Calculated properties

With AM05, we obtain for CoNiH2 (P4/mmm) (remark: doubtful: it includes the strain energy of another functional's geometry) an energy relative to the composition-weighted average of NiH and CoH in their Fm-3m forms of 41.58 meV per atom.